{"formula": "In5N4", "sg": "R-3m", "xc": "LDA", "density of states within about 0.2 eV of the Fermi level [states/eV per atom]": 0.082}
{"formula": "PtCu2", "sg": "P-62m", "xc": "HSE06", "density of states within about 0.2 eV of the Fermi level [states/eV per atom]": 0.254}
{"formula": "Ir5Rh3", "sg": "P4/mmm", "xc": "BEEF-vdW", "density of states within about 0.2 eV of the Fermi level [states/eV per atom]": 1.113}
{"formula": "WMoIrCo", "sg": "Pmmm", "case": "(001) in-plane biaxial strain of +2.4%", "xc": "HSE06", "density of states within about 0.2 eV of the Fermi level [states/eV per atom]": 0.375, "mean Fermi velocity [10⁵ m/s]": 7.905, "energy relative to the unstrained cell [meV/atom]": 27.44, "mean in-plane stress, positive in tension [GPa]": 13.53}
{"formula": "TaNbPt2", "sg": "C2/m", "case": "(001) in-plane biaxial strain of +1.6%", "xc": "LDA", "density of states within about 0.2 eV of the Fermi level [states/eV per atom]": 0.843}
{"formula": "TaIr2Cu", "sg": "I4/mmm", "case": "(001) in-plane biaxial strain of +0.8%", "xc": "HSE06", "density of states within about 0.2 eV of the Fermi level [states/eV per atom]": 0.300, "mean Fermi velocity [10⁵ m/s]": 8.256, "energy relative to the unstrained cell [meV/atom]": 1.115, "mean in-plane stress, positive in tension [GPa]": 1.517}
{"formula": "Ag2MgGeS2Te2", "sg": "Fmm2", "xc": "PBEsol", "density of states within about 0.2 eV of the Fermi level [states/eV per atom]": 0.059, "shear modulus (Hill average) [GPa]": 14.43, "Young's modulus (Hill average) [GPa]": 39.57, "Poisson's ratio (Hill average)": 0.371, "longitudinal speed of sound in a polycrystal [km/s]": 3.735, "transverse speed of sound in a polycrystal [km/s]": 1.690}
{"formula": "ZrTiNiSi3", "sg": "Amm2", "xc": "HSE06", "density of states within about 0.2 eV of the Fermi level [states/eV per atom]": 0.502}